First-principles data

DFT-PBEsol run on Mo5Al3(001) (I4/mcm, #140), 4.4 Å thin film finished: surface energy = 2.38 J m⁻²
WC run on Ba2HgS3 (Pnma, #62), Sb dopant on a S site (Sb_S) (site 1 of 3), on 1 of 24 sublattice sites finished: total spin moment m_s of the cell = 1 Bohr magnetons, maximum atom-resolved spin moment = 0.600 Bohr magnetons
DFT (r2SCAN) run on YZr5In6 (Immm) finished: ΔH_f = -0.44 eV per atom
DFT-PBEsol run on KSrBi (P4/nmm) finished: cell volume per atom = 44.6 Å3/atom